rigid-ion Morse (force field) gives titanium orthosilicate (space group I4₁md) (biaxially strained by -1.5% in the (100) plane) a strain energy of 7.824 meV atom⁻¹ and a mean in-plane normal stress in the tension-positive convention of -9.112 GPa.
GGA-PBE predicts that SnSi₇ (space group P4̄3m) (+1% biaxial strain parallel to (001), zero out-of-plane strain) has a strain energy of 2.413 meV atom⁻¹ and a mean in-plane normal stress in the tension-positive convention of 1.767 GPa.
MACE-MPA-0 (machine-learned potential) predicts that Hg₄ZnSe₅ (space group R3m) (+2% uniaxial strain parallel to [0001]) has a strain energy of 2.273 meV atom⁻¹ and a σ_uniaxial (tensile > 0) of 1.254 GPa.
MACE-MPA-0 (machine-learned potential) gives LaIrGe₃ (space group I4mm) (biaxially strained by +2% in the (001) plane) a strain energy of 9.685 meV atom⁻¹ and a mean in-plane normal stress in the tension-positive convention of 3.695 GPa.